{"formula": "Ba3AlP3", "sg": "P21/c", "xc": "r²SCAN+rVV10", "b-axis hole mass mh,b [m_e]": 2.0, "hole effective mass at 14 degrees from the direction perpendicular to the ab plane [m_e]": 2.9, "valence-band hole effective mass at an angle of 14° to a [m_e]": 3.7}
{"formula": "Hf6Zn5In", "sg": "Immm", "xc": "DFT-r2SCAN", "(ρλ)_max (worst transport axis) [×10⁻¹⁶ Ω m²]": 23.4}
{"formula": "Tl3ErSc2Te6", "sg": "C2/m", "xc": "r²SCAN+rVV10", "V/N [Å³/atom]": 31.9}
{"formula": "ordered Li2Se0.5S0.5", "sg": "I41/amd", "xc": "DFT-r2SCAN", "minimum lithium–sulfur bond distance d_min [Å]": 2.49, "minimum lithium–selenium bond distance d_min [Å]": 2.56}
{"formula": "CoIr", "sg": "Pmmn", "xc": "DFT-r2SCAN", "reflectivity for light of wavelength 450 nm [%]": 66, "reflectivity for light of wavelength 550 nm [%]": 68, "reflectivity for light of wavelength 633 nm [%]": 67, "reflectivity for light of wavelength 650 nm [%]": 68}
{"formula": "MgAg6Al2", "sg": "C2/c", "xc": "DFT-r2SCAN", "Ag 4d PDOS per atom integrated over occupied states": 9.8, "DOS-weighted average of E − EF over occupied Ag 4d states [eV]": -5.52, "Al 3p PDOS per atom integrated over occupied states": 2.7, "DOS-weighted average of E − EF over occupied Al 3p states [eV]": -3.68}
{"formula": "CeAg2Br8", "sg": "C2/m", "xc": "r²SCAN+rVV10", "formation energy relative to the convex hull [meV per atom]": 59, "cohesive energy [eV atom⁻¹]": 2.96, "mass per unit volume [g/cm³]": 4.50}
{"formula": "NaOsF6", "sg": "Fm-3m", "xc": "DFT-r2SCAN", "calculated electronic band gap [eV]": 2.11}
{"formula": "Hf4ZrN4", "sg": "I4/m", "xc": "DFT-r2SCAN", "partial DOS of Hf 5d states at EF per eV and Hf atom": 0.51, "partial DOS of Zr 4d states at EF per eV and Zr atom": 0.99, "partial DOS of N 2p states at EF per eV and N atom": 0.12}
{"formula": "Cu2ZnIn", "sg": "P4/mmm", "xc": "DFT-r2SCAN", "interband ε2 at 3 eV": 11, "interband ε2 at 5 eV": 6.3}
{"formula": "Cs2Rb3IO6", "sg": "C2/m", "xc": "DFT-r2SCAN", "elastic stiffness constant C46 [GPa]": -3.3}
{"formula": "MnPd4Au2", "sg": "P1", "xc": "DFT-r2SCAN", "magnitude of ms(Mn) with SOC [μB]": 4.23}